DFT results

Al(C2H5)2(acac)* → Al(C2H5)2* + acac* over the Al-terminated NiAl(100) slab, acac: acetylacetonate
functional: RPBE//rev-vdW-DF2
remark: this method puts whole depositions too far uphill
ΔE_rxn (species adsorbed separately): 0.04 eV

fluorinated β-Ga2O3(010) with 11.6 F/nm², ligand transfer F* + SiBr(CH3)3 → Br* + SiF(CH3)3, which hands Br to a top Ga atom (originally bonded to 3 F and 2 O), 1.37 nm² surface cell
functional: ωB97M-V//r2SCAN+rVV10
remark: not checked against measurements; the ligand ends on another atom; the surface is metastable, as it has a lower form
ΔE_r from the lowest-energy bound state found to the separated products: 1.17 eV

Al(CH3)3_ads + MoF6_ads → Al(CH3)3F_ads + MoF5_ads over Mo(111)
functional: r2SCAN+rVV10//rev-vdW-DF2
remark: this method puts whole depositions too far uphill
ΔE_rxn (species adsorbed separately): -1.18 eV

the reaction SiH3Br* → SiH2Br* + H* on Si-terminated ZrSi2(021) (axes c < a < b)
functional: r2SCAN+rVV10//rev-vdW-DF2
remark: not checked against measurements
ΔE_rxn (species adsorbed separately): -1.42 eV

a-LaAlO3, reaction La-O + H2 → La-H + H-O of one molecule with one La-O bond, at a representative 2.68 Å La–O bond, with the attacked La coordinated by 6 O, and the leaving O by 1 Al and 3 La at 92°, 100° and 141° to that bond
functional: r2SCAN on r2SCAN+rVV10 geometries
remark: the same calculation in r2SCAN+rVV10 missed its lab check on reaction energies; a learned potential made the glass; other bonds change too; the search is unsure in glasses with a metal; the attacked bond doesn't fully break
ΔE_rxn (vs. free molecule + empty glass, negative = favourable): 1.52 eV

oxygen loss from adsorbed CH3CH(CH3)O (CH3CH(CH3)O* → CH3CHCH3* + O*) on the Si/Ti-terminated C54-TiSi2(131) slab with bulk axes a < b < c
functional: r2SCAN+rVV10//rev-vdW-DF2
remark: not checked against measurements
ΔE_rxn (species adsorbed separately): -1.08 eV

bond scission of adsorbed Al(C2H5)3Cl that gives Al(C2H5)2Cl* and C2H5* on the Al-terminated (10-11) surface of Ni2Al3
functional: RPBE//rev-vdW-DF2
remark: this method puts whole depositions too far uphill
ΔE_rxn (species adsorbed separately): -0.76 eV

dissociation of adsorbed CH2 into adsorbed CH and H on Al(CH3)-precovered Al/Rh-terminated RhAl(110) (5.9 Al(CH3)/nm²), surface cell area 1.01 nm²
functional: optB88-vdW//rev-vdW-DF2
remark: not checked against measurements; an adsorbed state may be short-lived
ΔE_rxn (species adsorbed separately): 0.57 eV